Calculated properties

compound	symmetry	theory	Poisson's ratio (Hill average)	longitudinal speed of sound in a polycrystal [km/s]	transverse speed of sound in a polycrystal [km/s]	elastic Debye temperature [K]
Ba3GeSe4	Pm-3m	revPBE	0.259	3.600	2.054	206.7